First-principles data

## adsorbate-free Co(0001), surface Co atom (bonded to 9 Co, and to C of the adsorbate; level with the adsorbate-free surface's top heavy atom; one of 6 alike) beside reacted Mo(CO)6 (split into C5MoO5 (on Co) and CO (on Co)), adsorbate coverage of 1.19 per nm²
PBEsol ΔSCF on r²SCAN+rVV10 geometries results
remark: its lab check passed, but had no case like this; other products may be lower; about the mean of a spin-split line
core-level Co 2p3/2 binding-energy shift (relative to the substrate's own line): -0.17 eV

## adsorbate-free (111) surface of CoSi$_2$ with Si/Co/Si as its top three atomic layers, surface Co atom (bonded to 7 Si, and to Cl of the adsorbate; 0.5 Å below the adsorbate-free surface's top heavy atom) beside reacted SiH2Cl2 (split into ClH2Si (on Co and Si) and Cl (on Co and Si)), adsorbate coverage of 0.91 per nm²
r²SCAN ΔSCF on r²SCAN+rVV10 geometries results
remark: its lab check passed, but had no case like this; other products may be lower
core-level Co 2p3/2 binding-energy shift (relative to the substrate's own line): -0.29 eV
initial-state part of the Co 2p3/2 shift (relative to the substrate's own line): -0.13 eV
final-state (screening) part of the Co 2p3/2 shift (relative to the substrate's own line): -0.16 eV